{"compound": "SbSnTe3", "space_group": "P21/m", "method": "r2SCAN+rVV10", "lattice constant a [Å]": 7.285, "unit-cell edge length b [Å]": 4.237, "c [Å]": 10.51}
{"compound": "Al4W", "space_group": "P1", "system": "Bi substituting for W (Bi_W) (11-fold site), 1/6 substitution", "method": "TPSS", "average DOS within approximately ±0.4 eV of the Fermi level [states/eV per atom]": 0.312}
{"compound": "Mn2W", "space_group": "Fd-3m", "method": "HSE", "average DOS within approximately ±0.4 eV of the Fermi level [states/eV per atom]": 0.830}
{"compound": "TlPS3", "space_group": "Immm", "system": "neutral S-on-P antisite, 40-atom cell", "method": "HSE", "theoretical max. energy gap near E_F [eV]": 1.344, "theoretical energy separation between the highest filled and lowest empty states [eV]": 1.072, "cell spin magnetic moment [μB]": 1, "maximum spin magnetic moment on a single atom [μB]": 0.195}
{"compound": "LaYIrGa", "space_group": "Amm2", "method": "HISS", "theoretical bandgap energy [eV]": 0.0}
{"compound": "(100) LaMgRhSi2 surface", "space_group": "I-4m2", "system": "film thickness 10.3 Å", "method": "vdW-DF3-opt1", "average DOS within approximately ±0.2 eV of the Fermi level [states/eV per atom]": 0.609}
{"compound": "Au3Cu", "system": "(0001) film, about 12 Å thick ({0001} on the underlying hexagonal axes)", "method": "vdW-DF3-opt2", "WF [eV]": 5.5}
{"compound": "(001) CoGeMn surface", "space_group": "Pnma", "system": "film thickness 7.0 Å", "method": "GGA-PBEsol", "theoretical bandgap energy [eV]": 0.0}